Computed values

intermetallic Sr4Ni3AuIn4 (space group Pm); r2SCAN; theoretical energy gap 0.0 eV
Zr3NbAl2C2 (space group P3m1), +2% biaxial strain in the (0001) plane, other dimensions held; HSE06; theoretical energy gap 0.0 eV
Ba2SrCaS4 (barium strontium calcium sulfide) (space group P2/m); HSE06; theoretical energy gap 3.1 eV
intermetallic BaZnInGa2 (space group Imm2); rMS-RPBEl; theoretical energy gap 0.0 eV
Nb2MoSe4Te2 (space group P3m1), -1% uniaxial strain along [1-100]; OFR2; theoretical energy gap 0.0 eV
intermetallic Hf3Pt2CoAl3 (space group P-62m); optB88-vdW; theoretical energy gap 0.0 eV
BaCaMn8As4 (barium calcium manganese arsenide) (space group P2/m); HSE12; theoretical energy gap 0.0 eV
AgMgInTe3 (silver magnesium indium telluride) (space group Cm); PBE0-1/3; theoretical energy gap 2.3 eV